Computed values

crystal; space group; method; remark; orientationally averaged effective hole mass (harmonic average) [m_0]
Na5InO4; P2/m, no. 10; mBEEF; doubtful; 3.737